Calculated properties

Q: What does r2SCAN on r2SCAN+rVV10 geometries give for a surface Hf atom (bonded to 5 O, and to F of the adsorbate; 1.2 Å below the adsorbate-free surface's top heavy atom) beside reacted WF6 (split into F5W (on Hf and O) and F (on Hf)) on bare monoclinic HfO2(-111) (coverage 0.76 per nm²) (remark: other products may be lower)?
A: The ground-state partial charge on Hf from Bader analysis is 2.63 e and the Bader charge on Hf in the core-hole state, including the charge of the hole is 2.77 e.